First-principles data

Task: estimate the r2SCAN+rVV10 result for Ag2Cu(SeO3)2 (space group C2/m).
Answer: hydrostatic pressure coefficient of the energy gap -11.5 meV/GPa, calculated volume deformation potential of the band gap a_V 0.36 eV, calculated volume deformation potential of the minimum direct band gap 0.32 eV, volume scaling exponent of the magnetic moment 0.09 and modulus of hydrostatic compression 31.6 GPa

Q: What does r2SCAN+U+rVV10 give for CsFe2Br8 (space group C2/m)?
A: The volume per atom is 35.3 A^3/atom.

Task: estimate the DFT (r2SCAN) result for Y2Co2Ag (space group P4/mbm).
Answer: plasma frequency 3.02 eV, √⟨v_F²⟩ 3.29 ×10⁵ m/s, product of resistivity and mean free path 20.4 ×10⁻¹⁶ Ω m², ω_p,min 2.95 eV, ω_p,max 3.14 eV and ρλ product along the best axis 19.3 ×10⁻¹⁶ Ω m²

Q: What does r2SCAN+rVV10 give for Ba2AuZnN (space group P2_1/m)?
A: The electronic density of states at the Fermi level N(E_F) is 0.58 per eV per atom.

Task: estimate the DFT (r2SCAN) result for Sr2Pd4AuGa3 (space group P-4m2).
Answer: absorption cross section per unit volume of a small sphere in water from 400 to 700 nm 30 μm²/μm³ and absorption cross section per unit volume of a small sphere in water from 700 to 1350 nm 4.6 μm²/μm³

Q: What does r2SCAN+rVV10 give for C7H10O6 (space group P2_1)?
A: The elastic stiffness constant C44 is 13.2 GPa, the elastic stiffness constant C55 is 9.9 GPa, the elastic stiffness constant C66 is 10.0 GPa, the elastic stiffness constant C15 is 0.8 GPa, the elastic stiffness constant C25 is 2.8 GPa and the elastic stiffness constant C35 is 8.5 GPa.

Q: What does r2SCAN+U give for Sc2CrF8 (space group C2/m)?
A: The electron effective mass along the b axis is 1.9 m_e, the electron m* at 26° relative to [101] is 1.9 m_e and the electron m* at 2° relative to [10−1] is 12 m_e.

Q: What does DFT (r2SCAN) give for Na2Th(PO4)2 (space group C2/c)?
A: The electron m* at 4° relative to [101] is 49 m_e.

Task: estimate the DFT (r2SCAN) result for FeRh4Zn2Sn (space group P4/mmm).
Answer: average Bader charge of Fe 0.75 e, average Bader charge of Rh -0.62 e, average Bader charge of Zn 0.46 e and average Bader charge of Sn 0.81 e

Task: estimate the r2SCAN+rVV10 result for Sr3BiSe4 (space group I4/mmm).
Answer: optical dielectric constant (real part, 633 nm) 1.9 and optical dielectric constant (imaginary part, 633 nm) 0.25

Task: estimate the r2SCAN+rVV10 result for PbSn3Po4 (space group Cmmm).
Answer: shortest Sn–Po bond length 3.22 angstrom and shortest Pb–Po bond length 3.28 angstrom

Task: estimate the r2SCAN+rVV10 result for Rb2RuCl2F4 (space group C2/m).
Answer: average Bader charge of Rb 0.90 e, average Bader charge of Ru 1.94 e, average Bader charge of Cl -0.53 e and average Bader charge of F -0.67 e